rev-vdW-DF2 gives H$_{2}$O on Ru(0001) with 6.9 preadsorbed CH$_{3}$ per nm² (1.02 nm² cell) a net Bader charge on the adsorbate of 0.02 e, a work function change on adsorption of -0.05 eV and a highest harmonic wavenumber of the adsorbate of 3623 cm-1.